Crystal	System	Method	Remark	Initial-state O 1s core-level binding energy shift relative to the O average in the defect-free film [eV]	Change in the atom's initial-state O 1s binding energy on introducing the defect [eV]
low-density a-InGaZnO4 model with ρ = 5.53 g·cm⁻³	O atom (bonded to 1 In, 1 Ga and 1 Zn; 3.86 Å from the defect) at interstitial H (charge -1; as H on metal; nearest metals Zn at 1.7 Å, In at 1.9 Å, Zn at 3.0 Å, Ga at 3.3 Å and Ga at 3.5 Å)	r²SCAN	not checked against measurements; a learned potential made the glass; usually not the lowest form at this charge; without the cell's charged background, about 0.2 eV higher per unit of positive charge; with the core hole its sign may differ	-0.32	-0.08